Calculated properties

Crystal & Case & Functional & Remark & Result \\
\hline
low-density amorphous structure of InGaZnO$_4$ at 4.75 grams per cubic centimetre & In atom (with a share of the trapped electrons; neighbours O at 2.01, 2.19 and 2.31 Å; nearest metal In at 2.72 Å; 2.7 Å from the defect) at interstitial H (charge -1; as a hydroxyl; nearest metals Zn at 2.6 Å, Zn at 2.6 Å, In at 2.7 Å, Ga at 2.8 Å and Ga at 3.1 Å) & HSE06 ΔSCF on r2SCAN geometries & not checked against measurements; a learned potential made the glass; metals trap two of the electrons, and in HSE06 such forms are almost never as stable as charge +1; without the cell's charged background, about 0.2 eV higher per unit of positive charge & indium 3d core-level binding energy minus its mean value in the film without defects -0.04 eV \\
amorphous In2O3 & metal atom (of those within 4 Å) whose 1s level changes most at an O vacancy (charge +2) & HSE06 ΔSCF on r2SCAN geometries & not checked against measurements; a learned potential made the glass; without the cell's charged background, about 0.2 eV higher per unit of positive charge; some sites aren't minima in HSE06; some sites include a lasting rearrangement of the glass & mean In 3d core-level binding-energy shift over 16 In sites (relative to the In mean in the defect-free film) 0.43 eV; In 3d binding energy minus its mean value in the defect-free film (minimum over 16 In sites) -0.17 eV; E$_b$(In 3d, highest of 16 In sites) − E$_b$(In 3d, defect-free film mean) 0.90 eV; site-averaged In 3d CLS in 4-fold oxygen coordination (3 sites, site BE minus mean In BE in the defect-free film) 0.37 eV; site-averaged In 3d CLS in 5-fold oxygen coordination (13 sites, site BE minus mean In BE in the defect-free film) 0.44 eV \\
amorphous oxide with a metal composition of In:Ga:Zn = 2:2:1 & In atom (with a share of the trapped electrons; neighbours O at 2.11, 2.14 and 2.15 Å; nearest metal Zn at 2.52 Å; 3.75 Å from the defect) at interstitial H (charge -1; as a hydroxyl; nearest metals Ga at 2.7 Å, Zn at 2.7 Å, In at 2.9 Å, In at 2.9 Å and In at 3.1 Å) & LAK ΔSCF on r2SCAN geometries & not checked against measurements; a learned potential made the glass; metals trap two of the electrons, and in HSE06 such forms are almost never as stable as charge +1; without the cell's charged background, about 0.2 eV higher per unit of positive charge & indium 3d core-level binding energy minus its mean value in the film without defects -0.43 eV \\
amorphous oxide with a metal composition of In:Ga:Zn = 5:1:6 & In atom (neighbours O at 2.11, 2.13, 2.16, 2.19 and 2.21 Å; nearest metal Zn at 3.17 Å; 2.5 Å from the defect) at interstitial H (charge +1; as a hydroxyl; nearest metals Zn at 2.5 Å, In at 2.5 Å, Ga at 2.6 Å, Zn at 2.7 Å and Zn at 3.0 Å) & HSE06 ΔSCF on r2SCAN geometries & not checked against measurements; a learned potential made the glass; includes a lasting rearrangement of the glass; without the cell's charged background, about 0.2 eV higher per unit of positive charge & indium 3d core-level binding energy minus its mean value in the film without defects 0.58 eV \\